Simulation summary

Pd3Cu5Au3 [Cm] / r²SCAN / shear modulus: 42.5 GPa / Young's modulus: 117 GPa / Poisson ratio: 0.38 / density: 13.1 g/cm³ / hydrostatic bulk modulus: 166 GPa / universal anisotropy index: 1.4
MgHf$_{4}$SnC$_{2}$ [P$\bar{6}$m2, no. 187] / r²SCAN / shear modulus: 77.5 GPa / Young's modulus: 192 GPa / Poisson ratio: 0.24 / density: 10.3 g/cm³ / hydrostatic bulk modulus: 122 GPa / universal anisotropy index: 0.37
TiCuIn [Cmcm, no. 63] / r²SCAN / shear modulus: 54.4 GPa / Young's modulus: 140 GPa / Poisson ratio: 0.29 / density: 7.65 g/cm³ / hydrostatic bulk modulus: 110 GPa / universal anisotropy index: 0.81
Ti2V4Ga3N3 [C2/c] / r²SCAN / shear modulus: 113 GPa / Young's modulus: 272 GPa / Poisson ratio: 0.20 / density: 6.29 g/cm³ / hydrostatic bulk modulus: 151 GPa / universal anisotropy index: 0.17